{"compound": "orthorhombic Ag₃F₆K", "space_group": "#65", "method": "HSE06", "theoretical energy gap [eV]": 0.00}
{"compound": "tetragonal Ag₆NbS₈Ta", "space_group": "#115", "method": "r²SCAN+rVV10", "theoretical energy gap [eV]": 1.89}
{"compound": "monoclinic C₁₀H₁₂Cl₂N₂Si", "space_group": "#15", "method": "HSE06", "theoretical energy gap [eV]": 4.57}
{"compound": "KMgAs", "space_group": "P4/nmm", "method": "HSE06", "theoretical energy gap [eV]": 2.02}
{"compound": "rhombohedral CeO₆V₂Zr", "space_group": "#146", "method": "HSE06", "theoretical energy gap [eV]": 2.00}
{"compound": "monoclinic Ag₅Br₁₂Pu", "space_group": "#12", "method": "r²SCAN+rVV10", "theoretical energy gap [eV]": 0.13}
{"compound": "tetragonal Cl₅Fr₂Sb", "space_group": "#107", "method": "HSE06", "theoretical energy gap [eV]": 3.97}
{"compound": "Cr2FeNi9", "space_group": "P4/mmm", "method": "r²SCAN", "theoretical energy gap [eV]": 0.00}
{"compound": "orthorhombic lanthanum(III) telluride", "space_group": "#62", "method": "HSE06", "theoretical energy gap [eV]": 0.55, "experiment": "La2Te3 (I-43d): band gap 1.4 eV"}
{"compound": "Nd3NbO7", "space_group": "Cmcm", "method": "HSE06", "remark": "4f levels left out", "theoretical energy gap [eV]": 4.28}
{"compound": "BaIrO3", "space_group": "R-3m", "method": "HSE06", "theoretical energy gap [eV]": 0.00, "experiment": "BaIrO3 (9R, C2/m): optical gap 0.15 eV (single crystal, approximate, gap opening below the 180 K magnetic transition)"}
{"compound": "orthorhombic Cr₂Ni₅Ru", "space_group": "#71", "method": "r²SCAN", "theoretical energy gap [eV]": 0.00}
{"compound": "Li2SrGeO2S2", "space_group": "C2", "method": "HSE06", "theoretical energy gap [eV]": 4.73}
{"compound": "tetragonal AsNi₁₄V", "space_group": "#123", "method": "r²SCAN", "theoretical energy gap [eV]": 0.00}
{"compound": "monoclinic NbNpO₄", "space_group": "#15", "method": "HSE06", "theoretical energy gap [eV]": 1.74}
{"compound": "orthorhombic AlGaS₃", "space_group": "#62", "method": "r²SCAN", "theoretical energy gap [eV]": 3.22}